B3LYP-D4/C-PCM predicts that the first intermediate in the aqueous cleavage of the Si-Sb bond of SiH2(OH)-SbH2 (a cluster model of antimony-doped silicon) by NH2O⁻ (3 further explicit waters, etchant at 1 mol/L, associative path; at this point: adduct) has a r(Si–Sb_leaving) of 3.061 Å.
DFT (LDA) predicts that the polar Pca2₁ phase of Hf<sub>0.5</sub>Zr<sub>0.5</sub>O<sub>2</sub> with 12.5 cat.% Ti (ε<sub>biax</sub> = -2%, (001) film, one Hf<sub>14</sub>Zr<sub>14</sub>Ti<sub>4</sub>O<sub>64</sub> SQS, monodomain, axes: 1 long, 3 along P (P = 0 in fluorite)) (remark: not checked against measurements) has an elastic constant C<sub>11</sub> of 471 GPa, an elastic constant C<sub>22</sub> of 408 GPa, an elastic constant C<sub>33</sub> of 418 GPa, an elastic constant C<sub>23</sub> of 156 GPa, an elastic constant C<sub>13</sub> of 150 GPa and an elastic constant C<sub>12</sub> of 211 GPa.
PBEsol (partly with r²SCAN force constants) + T-matrix predicts that the point defect C<sub>Al</sub> in corundum (Al<sub>2</sub>O<sub>3</sub>) (charge state +1, C relaxed off-center) (remark: not checked against measurements; the defect's scattering is probably a little low; a charged defect's resonance can depend on the cell's size) has a lowest phonon scattering resonance frequency (sharp or broad) from phase-shift analysis of 7.1 THz.
HISS + one-dimensional multiphonon theory with HSE06 coupling predicts that the Al<sub>Ge</sub>-In<sub>Ge</sub> associate in Ge (net magnetization 0 μB (q = 0), 1 μB (q = -1)) (remark: the pair isn't bound at some charges; from an extrapolated curve; near or past the s-wave limit, so it only shows fast capture; such values missed their lab check badly, and real capture can be far faster) has a σ<sub>p</sub> (direct multiphonon, 300 K, q = -1) of 2.8e-13 cm².
HSE06-D3(BJ)//r²SCAN+rVV10 with a CCSD(T) cluster correction gives the reaction Ge-O-H* + AlMe3 → Ge-O-AlMe2* + CH4 (next cycle's ligand exchange; following O-H* + GeCl4 → O-GeCl3* + HCl and then O-GeCl3* + H2O → O-GeCl2(OH)* + HCl and then O-GeCl2(OH)* + H2O → O-GeCl(OH)2* + HCl and then O-GeCl(OH)2* + H2O → O-Ge(OH)3* + HCl; the grafted Ge is bonded to one O of the surface) on α-cristobalite SiO2(101) with 4.9 single silanols per nm² (1.63 nm² cell) (remark: r2SCAN+rVV10 missed its lab check on barriers) a transition-state energy above the adsorbed reactants of 0.66 eV, a transition-state energy relative to the separated reactants of -0.56 eV and a ΔE‡_rev (adsorbed products → TS) of 1.78 eV.
one-shot HSE06 on r²SCAN+rVV10 orbitals and geometries gives an unsupported 5-cation-layer HfO<sub>2</sub> (001) slab cleaved from the antipolar Pbca phase (indexing cell: 10.0 × 5.2 × 5.0 Å, adsorbates: none) (remark: not checked against measurements; it may have no barrier to the lower form; only metastable) a γ<sub>surf</sub> (mean of both faces) of 1.76 J/m^2 and an energy with respect to the bulk monoclinic (P21/c) phase of 628.4 meV per cation.
ωB97M-V//ωB97X-D3(BJ) gives the product complex of the gas-phase reaction Hf(CH3)2Cp2 + SiCl(OSiH3)3 → Hf(CH3)2CpCl + Si(OSiH3)3(cyclo[CHCHCHCHCH]) (singlet; second reactant: a molecular model of a chloride; surface modeled: silica) (remark: not checked against measurements) a H<sub>rel</sub> (298 K, separated reactants as zero) of 26.7 kJ/mol.
DFT (r2SCAN) gives a Zn atom (bonded to 4 O; 2.62 Å from the defect) at an O vacancy holding two H (charge +2; as one H on metal and a hydroxyl; the missing O was bonded to 2 Ga and 1 Zn; nearest metals Ga at 1.9 Å, Ga at 1.9 Å, Ga at 2.9 Å, Zn at 3.0 Å and Zn at 3.3 Å) in Ga-Zn-O in the amorphous phase (Ga:Zn at. ratio 1:2) (remark: such values missed their lab check; a learned potential made the glass; the sign means little, as η is near 1) a C_Q(⁶⁷Zn) of -28.2 MHz and a quadrupolar asymmetry parameter η<sub>Q</sub> of 1.
one-shot HSE06 on r²SCAN+rVV10 orbitals and geometries predicts that a substrate-free HfO<sub>2</sub> film with a thickness of 6 cation layers, cut parallel to the (100) plane of the polar Pca21 crystal (indium substituted for hafnium in the second cation layer, 2 In and 1 oxygen vacancy per 51 Å² (1×2) cell, bare surfaces, polar axis along c) (remark: the same calculation in r2SCAN+rVV10 missed its lab check; the doped film is only metastable with the dopants in the middle; includes a rearrangement of a face with the dopants in the middle) has an E<sub>seg</sub>(In) vs. slab center, negative means segregation is favored of -0.120 eV per In.
r²SCAN+rVV10//rev-vdW-DF2 predicts that *H<sub>2</sub>O → *OH + *H on CH<sub>2</sub>CHCH<sub>2</sub>*-precovered Ru(0001), 2.9 CH<sub>2</sub>CHCH<sub>2</sub>* nm⁻² (supercell area of 1.02 nm²) (remark: the same calculation in rev-vdW-DF2 missed its lab check on clean surfaces' barriers) has an intrinsic activation energy of the surface step, from the adsorbed reactant of 0.62 eV and a reverse activation energy relative to the separately adsorbed products of 1.34 eV.
r²SCAN+rVV10 predicts that the reaction 1/2 Cl2(g) → Cl(surface) on initially bare InP(110), after adsorbing 10.9 Cl per nm² (1.47 nm² cell) (remark: this method missed its lab check on metals; a rebuilt layer, which a real surface needn't reach) has a mean reaction energy between zero coverage and this coverage of -1.77 eV and a mean energy change of the reaction on going from 8.2 nm⁻² to this coverage of -1.67 eV.
CCSD(T)//ωB97X-D3(BJ) predicts that the gas-phase dissociative electron attachment e⁻ + Fe(CO)3(NH3) → Fe(CO)3⁻ + NH3 (remark: not checked against measurements; some of this molecule's thresholds have a large triples correction; spin-contaminated; a ground state's spin is unsure) has a 0 K thermochemical threshold energy of -0.34 eV.
rev-vdW-DF2 predicts that the reaction Al(C2H5)2(EtCp)* → Al(C2H5)2* + (EtCp)* on Al-terminated RuAl(100) (remark: this method missed its lab check; an adsorbate's ring lies on the surface, and has nearly left its metal; no saddle, and the path may rise further) has a proposed-path barrier height above the adsorbed initial state of 0.09 eV.
DFT (r2SCAN) predicts that an O atom (bonded to 2 Ga and 1 Zn; to 1 Ga and 3 Zn without the defect; 2.83 Å from the defect) at interstitial H (charge -1; as H on metal; nearest metals Ga at 1.5 Å, Ga at 2.7 Å, Ga at 2.8 Å, Ga at 3.2 Å and Zn at 3.3 Å) in amorphous InGaZnO4 of low density (5.53 g/cm³) (remark: not checked against measurements; a learned potential made the glass; usually not the lowest form at this charge; includes a lasting rearrangement of the glass; without the cell's charged background, about 0.2 eV higher per unit of positive charge; with the core hole its sign may differ) has an O 1s binding energy shift in the initial-state approximation, relative to the O mean in the pristine film of 0.03 eV and an O 1s BE shift (initial state only, same atom, defective minus pristine) of -0.02 eV.
PBE0-D3(BJ) on r²SCAN+rVV10 geometries predicts that one H2O molecule in amorphous GeO2 (at one cell's lowest site, centred 2.4 Å from the nearest atom of the undisturbed glass, closest contact H to O 1.77 Å) (remark: not checked against measurements; a learned potential made the glass) has a solution energy E<sub>sol</sub> (gas-phase reference, negative = bound) of -0.77 eV.
HSE06 on r²SCAN geometries predicts that Na interstitial at the Zn-core 30° Shockley partial dislocation in ZnTe (space group F-43m) (Burgers vector 1/6⟨112⟩, line along ⟨110⟩, glide plane (111), core structure: glide set, unreconstructed, one defect per 17.3 Å of line) (remark: not checked against measurements; includes the potential of a charged line, which depends on the cell) has a (+1/-1) transition level above the bulk valence band maximum for the defect at the dislocation core of 1.01 eV.
HSE06 on r²SCAN geometries predicts that an O atom (neighbours In at 2.14 Å (which has 4 O), In at 2.21 Å (3 O), In at 2.23 Å (5 O), In at 2.28 Å (6 O); 3.11 Å from the defect) at an O vacancy with one H 2.2 Å away (charge 0; as H on metal; the missing O was bonded to 2 In and 1 Ga; the metals nearest to the vacant site are In at 1.7 Å, Ga at 1.9 Å, In at 2.9 Å, Zn at 3.2 Å and In at 3.4 Å) in non-crystalline In–Ga–Zn oxide with [In]:[Ga]:[Zn] = 3:1:1 (remark: not checked against measurements; a learned potential made the glass; it may ionize in a larger cell; this form is never the stable one in HSE06) has a ¹⁷O Fermi contact term of -47.2 MHz, an oxygen-17 principal hyperfine parameter A of smallest magnitude of -42.4 MHz, a principal value of A(¹⁷O) with the second-largest magnitude of -42.6 MHz and a principal ¹⁷O hyperfine coupling constant of largest magnitude of -56.5 MHz.
DFT (r2SCAN) predicts that Pt segregated at the Σ9 (221)[1-10] symmetric tilt grain boundary in bcc Mo (most stable site, solute coverage of 1 atom per 0.89 nm²) has a shortest Pt-Mo distance from the solute of 2.57 Å, a Bader charge of solute Pt of -1.42 e and a volume of the Voronoi polyhedron around the Pt solute of 16.3 Å^3.
RPBE on r²SCAN geometries predicts that vacancy-mediated Sn diffusion in Al<sub>2</sub>Au (space group Fm-3m) (Al sublattice, paired with V_Al, rich limits at the elemental references or the onset of spontaneous vacancy formation, other compounds not considered) (remark: the same calculation in r2SCAN missed its lab check; diffusion in real samples may be far faster) has a Q with thermal equilibrium vacancies (Au-rich limit) of 1.39 eV and a Q with thermal equilibrium vacancies (Al-rich limit) of 2.01 eV.
HSE06 on r²SCAN geometries predicts that a Ga atom (bonded to 5 O; 3.03 Å from the defect) at interstitial H (charge -1; as a hydroxyl; nearest metals Ga at 2.5 Å, Ga at 2.5 Å, Ga at 2.6 Å, Ga at 3.0 Å and Ga at 3.1 Å) in Ga-Zn-O in the amorphous phase (Ga:Zn at. ratio 2:1) (remark: such values missed their lab check; a learned potential made the glass; metals trap two of the electrons; includes a lasting rearrangement of the glass) has a quadrupole interaction constant C_Q of the ⁷¹Ga nucleus of -15.7 MHz.
DFT (r2SCAN) gives the Ge<sub>Y</sub>-N<sub>O</sub> associate in cubic Y<sub>2</sub>O<sub>3</sub> (charge -2, C1 symmetry, local vibrational mode: the only one, mainly a stretch of Ge-N) (remark: its lab check passed, but had no case like this) an isotopic shift in harmonic frequency on replacing the defect's ¹⁴N with ¹⁵N of -18.7 cm-1.
HSE06-D3(BJ)//r²SCAN+rVV10 gives the reaction Al* + 3 F* + Htfac(g) → Al vacancy + AlF2(tfac)(g) + HF(g) (tfac = trifluoroacetylacetonate) at a top Al atom (originally bonded to 6 F) on α-AlF3(01-12) at its sixfold site (1.92 nm² cell) (remark: r2SCAN+rVV10 missed its lab check on which materials etch) an overall reaction energy per removed atom of 4.27 eV.
LAK on r²SCAN geometries predicts that an O atom (bonded to 3 In and 1 Zn; 2.91 Å from the defect) at interstitial H (charge -1; as H on metal; nearest metals In at 1.9 Å, In at 2.0 Å, Zn at 2.9 Å, In at 3.1 Å and In at 3.1 Å) in In-Zn-O in the amorphous phase (In:Zn at. ratio 2:1) (remark: such values missed their lab check; a learned potential made the glass; usually not the lowest form at this charge) has a ¹⁷O quadrupolar coupling constant C_Q of -2.16 MHz.
CCSD(T)//ωB97X-D3(BJ) gives Cl⁻ production by DEA to gas-phase MoCl<sub>5</sub>(OH) with MoCl<sub>4</sub>(OH) as the neutral fragment (remark: not checked against measurements; some of this molecule's thresholds have a large triples correction) a 0 K thermochemical threshold energy of -2.21 eV.